At the vdW-DF level, Fe substituting for Zn (Fe_Zn) (site 3 of 4) in Mg1 O3 Zn2 (Amm2) (1 in 8) (remark: doubtful: it includes the strain energy of another functional's geometry) shows a substitution energy of 1.16 eV.
At the GGA-PBEsol level, Hf substituting for La (Hf_La) in Cu1 Ir2 La2 (C2/m) (1 in 12) (remark: doubtful: it relaxed to a cell whose proportions differ from the given one's by over 8%) shows a substitution energy of 0.32 eV.
According to r2SCAN+SOC, the (110) surface of Cd4SnS5 (I4/mmm) (10.9 Å film) has an ionization energy of 4.61 eV.
According to GGA-PBEsol, Fe1 La4 Os1 Rh2 Si8 (Cm) has a formation energy of -0.87 eV/atom.